GaCl3 bound to hydroxylated monoclinic ZrO2(-111), areal density of bridging OH 4.5/nm², molecular adsorbate, areal density 0.75 nm⁻² by r²SCAN+rVV10 (remark: a bond of the surface opens) -> shortest Cl_ads–Zr_surf bond distance 2.73 Å, shortest Ga_ads–O_surf bond distance 1.89 Å, min. d(H···Cl), H-bond with surface O-H as the donor 2.38 Å, largest change in d(Ga–Cl) from the free to the adsorbed molecule 0.206 Å